According to HSE06, a near-interface oxygen vacancy at SiO2/4H-SiC(1-100) (at a depth of 4.4 Å in amorphous SiO2 from interface 1, 2-fold coordinated by Si) (remark: one site in one model; this method missed its lab check) has an effective correlation energy U (charge +1) of -1.16 eV.